Within WC, TaFe [Pm-3m] (collinear uudd ordering) is found to have a net magnetization of 0.00 μB/atom.
Mn2IrCo2PdGa2 [P-4m2] (8 GPa) was studied in LDA, where its net magnetization equals 1.10 μB/atom.